Computed values

When an O atom (bonded to 1 In, 1 Ga and 2 Zn; 2.85 Å from the defect) at an O vacancy holding one H (charge -1; as H on metal; the missing O was bonded to 2 In, 1 Ga and 1 Zn; nearest metals Zn at 1.6 Å, Ga at 2.2 Å, In at 2.4 Å, Ga at 3.1 Å and In at 3.3 Å) in InGaZnO₄ (amorphous) is calculated with HSE06 on r2SCAN geometries (remark: such values missed their lab check; a learned potential made the glass; metals trap two of the electrons, and in HSE06 such forms are almost never as stable as charge +1), the C_Q(¹⁷O) is 2.64 MHz.